Computed values

We ran PBEsol on the band of the bend of OH bonded to three Zn (the lower in wavenumber of 2 such; one mode per cell) at the reacting site after the step O-H* + SiMe3(NMe2) → O-SiMe3* + HNMe2 on hydroxylated wurtzite ZnO(0001) (5.6 bridging OH/nm²) (1.1 nm² cell) (remark: such values missed their lab check in r2SCAN+rVV10; the slab has an unscreened polarization field; the product may have lower forms) and found that its harmonic wavenumber is 525 cm^-1. We ran rev-vdW-DF2 with spin-orbit coupling on a 4-layer stack of WSe2 in AbA BcB AbA BcB stacking (sites lettered from the bottom, anions in capitals, doped by two symmetric gates, carriers at 300 K, atoms held fixed) (remark: not checked against measurements) and found that its fraction of the doped electrons in layer 1 from the bottom at n = 0.3×10¹³ cm⁻² is 0.17, its fraction of the doped electrons in layer 2 from the bottom at n = 0.3×10¹³ cm⁻² is 0.29, its fraction of the doped electrons in layer 3 from the bottom at n = 0.3×10¹³ cm⁻² is 0.40, its fraction of the doped electrons in layer 4 from the bottom at n = 0.3×10¹³ cm⁻² is 0.15, its fraction of the doped electrons in layer 1 from the bottom at n = 1×10¹³ cm⁻² is 0.19 and its fraction of the doped electrons in layer 2 from the bottom at n = 1×10¹³ cm⁻² is 0.28. When InP (space group F-43m) doped with Si to 1.2×10²¹ cm⁻³ (6.25% substitution of P) (periodic array of neutral dopants, at the undoped r2SCAN+rVV10 lattice, no spin-orbit coupling) is calculated with LAK on r2SCAN geometries (remark: not checked against measurements), the spectral weight of the unfolded band at the Fermi surface is 65 %, the Si character of the band at the Fermi surface is 12 % and the projection of the pristine host band onto the atom the dopant replaces, at the Fermi surface is 4.6 %. When a free-standing 1.35 nm thick (11-20) film of Ru (P63/mmc) (10 atomic layers) is calculated with r2SCAN (remark: not checked against measurements; magnetic here, unlike the bulk, perhaps spuriously), the excess energy with respect to bulk at 0 K is 0.443 eV/atom and the excess energy normalized by the nominal surface area at 0 K is 3.55 J/m². When tetragonal ZrO2:La,Ta (P42/nmc, 6.25% La and 6.25% Ta relative to all cations) (clamped to the polar phase's (001) plane at 0% biaxial strain, in its own lowest orientation, one quasi-random Zr28La2Ta2O64 cell) is calculated with PBEsol (remark: not checked against measurements), the average high-frequency dielectric constant ε∞ is 5.53. When an In atom (neighbours O at 2.04, 2.11, 2.14, 2.19 and 2.19 Å; nearest metal In at 3.11 Å; 2.82 Å from the defect) at interstitial H (charge 0; as H on metal; nearest metals Zn at 1.7 Å, In at 2.2 Å, In at 2.8 Å, In at 3.0 Å and Ga at 3.2 Å) in amorphous phase of In-Ga-Zn-O with 10:1:1 cation stoichiometry is calculated with HSE06 on r2SCAN geometries (remark: a learned potential made the glass; the structure isn't a minimum in HSE06; this form is never the stable one in HSE06), the s-projected atomic spin population (PAW sphere) is -0.002 electrons, the spin-up minus spin-down p occupancy of the atom's PAW sphere is -0.002 electrons and the d component of the site-projected spin magnetisation (PAW sphere) is 0.000 electrons. We ran scalar-relativistic PBE0 on a free pair of neutral chlorine and nickel atoms (lowest electronic state found, relative to the separate atoms) (remark: not checked against measurements) and found that its interatomic potential at 0.2 Å is 9022.3 eV, its interatomic potential at 0.25 Å is 5633.8 eV, its interatomic potential at 0.3 Å is 3664.0 eV, its interatomic potential at 0.35 Å is 2451.8 eV, its interatomic potential at 0.4 Å is 1700.7 eV and its interatomic potential at 0.45 Å is 1223.9 eV. When aluminum- and cerium-doped Pca2_1 Hf0.5Zr0.5O2 with the two dopants on 12.5% and 6.25% of the cation sites respectively and 3.12% of the O sites vacant for charge compensation (stress-free, one quasi-random Hf13Zr13Al4Ce2O62 cell) is calculated with r2SCAN (remark: the polar phase is strongly distorted), the εr^S (static, mean) is 28.3, the clamped static relative permittivity along a (long axis) is 22.6, the εb at fixed strain (static) is 26.9 and the ε33^S (static, polar axis c) is 35.3. We ran PBE0-D3(BJ) on gaseous RuCl4 (remark: a ground state's spin is unsure) and found that its Ru-Cl internuclear separation (center-ligand) is 2.170 Å, its intrinsic atomic orbital (IAO) charge of the central Ru atom is 0.96 e and its Bader partial charge on the Ru centre is 1.30 e. When electron-impact dissociative attachment of InH3(PH3) gas forming InH2(PH3) and H⁻ is calculated with ωB97M-V//ωB97X-D3(BJ) (remark: not checked against measurements), the thermochemical threshold at 0 K is 2.37 eV. We ran HSE06 on rhodium at the hafnium position in monoclinic hafnium(IV) oxide (in its lowest form at each charge) (remark: the spin is unsure; the supercell may bias an open shell's anisotropy; not checked against measurements) and found that its biaxial strain coefficient of the formation energy ((001) plane, tensile strain positive) in charge state +1, Fermi energy at the valence-band maximum is 160 meV/% and its first derivative of the defect formation energy with respect to tensile strain, [100] uniaxial stress, q = +1, Fermi level pinned at the top of the valence band is 40 meV/%. When the gas-phase reaction cyclo[C(CH(CH3)2)CH2CH2C(CH3)CHCH] → cyclo[C(C(CH3)2)CH2CHC(CH3)CHCH] + H2 is calculated with optB88-vdW//PBE0-D3(BJ) (remark: not checked against measurements), the reaction enthalpy at 298 K is 82.3 kJ mol⁻¹.